Calculations on ZnTlInSnP4 in I-4 with HSE12s yield an enthalpy of mixing ΔH_mix from the I-42m end members ZnIn2SnP4 and ZnTl2SnP4 of 0.435 meV/atom.